compound; space group; case; functional; remark; result
an extra Pb atom in hydrogenated amorphous silicon nitride (SiN:H) with 20% H; -; charge +4, Fermi level at mid-gap, mean over cells' lowest sites; PBEsol on r2SCAN geometries; "not checked against measurements; the glass is a bond-switching model; the guest binds to a flaw of the glass in some cells"; "heat of solution relative to bulk Pb 6.73 eV; insertion energy relative to an isolated Pb atom 3.38 eV"
SnO2; P4_2/mnm; rutile-type, pulled along [110] with all other stress components at zero; r²SCAN; past the first instability in r2SCAN; "true stress at 10% elongation 23.9 GPa; true stress at 12.5% elongation 25.9 GPa; true stress at 15% elongation 26.6 GPa; true stress at 17.5% elongation 26.1 GPa; true stress at 20% elongation 25.1 GPa"